First-principles data

LaIrAs [I4_1md] by r2SCAN -> E_f -1.18 eV per atom
double perovskite barium holmium niobate by r2SCAN -> E_f -3.42 eV per atom
Ti2ReGa [Fm-3m] by r2SCAN -> E_f -0.48 eV per atom
KScI3 [P6_3/mmc] by r2SCAN+rVV10 -> E_f -1.41 eV per atom